{"formula": "RaSiO3", "sg": "C2/c, monoclinic", "xc": "r2SCAN", "atomic volume [A^3/atom]": 18}